PtMnSe2S2, free-standing 2D crystal by LDA -> calculated electronic band gap 0.24 eV
(110) Al2InN3 surface (space group Cmc2_1), 14.7 Å slab by PBE -> calculated electronic band gap 1.64 eV
Bi4Sb4Se3S3Te6 (space group Pm) by HSE06@PBE -> calculated electronic band gap 0.40 eV
(11-20) Bi2SrO6 surface (space group P-31m), 11.1 Å slab by LDA -> calculated electronic band gap 0.69 eV; vs experiment: bulk Bi2SrO6 (P-31m): optical gap 2.0 eV (diffuse reflectance)